DFT results

Within r2SCAN, monoclinic Bi$_{2}$GeTeO$_{8}$ (space group C2, #5) is found to have a net magnetic moment of 0.0 μB/atom.
Within r2SCAN, tetragonal AgCuNb (space group P4/nmm, #129) is found to have a volume of 16 Å³/atom.
Within HSE06, orthorhombic AlBeGdO$_{4}$ (space group Pnma, #62) is found to have a theoretical band gap of 6.2 eV.
triclinic MoTi$_{7}$Lu$_{15}$LiO$_{40}$ (space group P1, #1) was studied in r2SCAN, where its shear modulus equals 51 GPa and its Young's modulus equals 134 GPa.
Within HSE06, rhombohedral Al$_{3}$ScO$_{6}$ (space group R3, #146) is found to have a theoretical band gap of 7.2 eV.
Within PBEsol, the (041) surface of Ni2PtN (space group Cmcm) (no spin) is found to have a work function of 5.0 eV.
Within r2SCAN, orthorhombic TlOCN (space group Ima2, #46) is found to have a formation energy of -0.5 eV/atom.
Within r2SCAN, NaAgMgSiO4 (space group Pc) is found to have a net magnetic moment of 0.0 μB/atom.
trigonal Ti$_{4}$Pb$_{6}$Cs$_{6}$Si$_{2}$O$_{21}$ (space group P$\bar{3}$1m, #162) was studied in r2SCAN, where its shear modulus equals 20 GPa and its Young's modulus equals 50 GPa.
Within r2SCAN+rVV10, the (211) surface plane of cubic In$_{2}$AuLi (space group Fm$\bar{3}$m, #225) is found to have a surface energy of 0.6 J/m2.
Within r2SCAN+rVV10, monoclinic Hf$_{6}$Ge$_{7}$Se$_{7}$ (space group P2/c, #13) is found to have a formation energy of -1.0 eV/atom.
Within r2SCANh, monoclinic PtCd$_{7}$Cu$_{16}$Si$_{8}$Te$_{8}$S$_{24}$ (space group Cm, #8) is found to have a formation energy of -0.5 eV/atom.
InGa2AlO6 (space group Pbcn) was studied in r2SCAN, where its shear modulus equals 73 GPa and its Young's modulus equals 191 GPa.
tetragonal ordered Cd$_{0.5}$Zn$_{0.5}$Te (space group I$\bar{4}$2d, #122) was studied in G0W0 with spin-orbit coupling, where its theoretical band gap equals 1.8 eV.
beta-Zn$_{3}$P$_{2}$O$_{8}$ was studied in HSEsol, where its theoretical least direct gap equals 5.35 eV, its density equals 4.44 g/cm³ and its energy above competing phases equals 21 meV/atom. Measurements on Zn3P2O8 (monoclinic) find a density of 4 g/cm³ (288 K).
Within r2SCAN+U with the RPA's correction, the neutral point defect Vac$_\text{O}$ in cubic NiMg$_{3}$O$_{4}$ (space group Pm$\bar{3}$m, #221) is found to have an energy of a vacancy of O with the RPA's correction of 5.75 eV.
orthorhombic SnIn$_{2}$ZnN$_{4}$ (space group Pmn2$_{1}$, #31) was studied in r2SCAN+rVV10, where its density equals 6.77 g/cm³, its energy above competing phases equals 6 meV/atom and its cohesive energy equals 3.83 eV/atom.
The point defect H$_\text{i}$ in ilmenite NaSbO$_{3}$ (space group R$\bar{3}$, #148) was studied in r2SCAN, against HSE06's band edges, where its defect's donor level, below the conduction-band bottom equals 1.01 eV, its defect's deepest level, from the nearer band edge equals 1.01 eV and its formation energy of interstitial H⁺ at the valence-band top, from H2 gas equals -2.36 eV.
NbMoAs2S4 (space group P21/c) was studied in PBEsol, where its shear modulus equals 30 GPa and its Young's modulus equals 74 GPa.
Within r2SCAN, the (100) surface plane of orthorhombic NbNaO$_{3}$ (space group Pnma, #62) is found to have a surface energy of 1.1 J/m2.
The (001) surface of BaSrScWO5N (space group Imm2) was studied in r2SCAN, where its surface energy equals 1.1 J/m2.
Within r2SCAN, rhombohedral Zr$_{2}$Hf$_{2}$MgLi$_{6}$N$_{8}$ (space group R$\bar{3}$m, #166) is found to have a theoretical band gap of 2.0 eV.
Within r2SCAN, Zr4Pb3CN (space group P63mc) is found to have a net magnetic moment of 0.0 μB/atom.
tetragonal SnPdBaSe$_{4}$ (space group I4/mcm, #140) was studied in r2SCAN, where its shear modulus equals 11 GPa and its Young's modulus equals 29 GPa.
Within r2SCAN, the point defect He$_\text{i}$ in monoclinic Al$_{4}$Lu$_{8}$C$_{9}$ (space group P2/m, #10) is found to have a change of the cell's net moment with one He atom added of -0.43 μB.
Within PBEsol, orthorhombic Cu$_{2}$Ni$_{10}$Y$_{5}$ (space group Imm2, #44) is found to have a net magnetic moment of 0.0 μB/atom.
tetragonal TiMgCu$_{2}$Te$_{4}$ (space group P$\bar{4}$2m, #111) was studied in HSE06 with spin-orbit coupling, where its excess of the least direct gap over the band gap by HSE06 with spin-orbit coupling equals 0.37 eV and its narrowing of HSE06's band gap by spin-orbit coupling equals 0.10 eV.
Within r2SCAN, a neutral O vacancy in Ca2Ge3O8 (space group C2/m) (O-rich) is found to have a formation energy of 4.6 eV.
Ba2CaSeO6 (space group Fm-3m) was studied in HSE06, where its formation energy equals -2.2 eV/atom.
The (011) surface plane of triclinic AlZnCd$_{8}$Ag$_{15}$Ge$_{7}$Se$_{32}$ (space group P1, #1) was studied in r2SCAN, where its surface energy equals 0.3 J/m2.
rhombohedral TiC$_{2}$O$_{6}$ (space group R$\bar{3}$, #148) was studied in r2SCAN, where its volume equals 12 Å³/atom.
K12(AsO5)(AsO4)3 (space group P1) was studied in r2SCAN+rVV10, where its shear modulus equals 15 GPa and its Young's modulus equals 39 GPa.